Calculated properties

* LaF3(0001) facet, top La atom (originally bonded to 9 F) carrying 1 tfac (the surface has 1 F fewer; tfac = trifluoroacetylacetonate), 1.33 nm² supercell: r2SCAN+rVV10 Bader charge of the La atom 2.39 e, total Bader charge of the ligands -0.78 e, outward displacement of the La atom 0.08 Å, length of the La atom's shortest bond to the surface 2.42 Å, number of the La atom's remaining bonds to the surface 8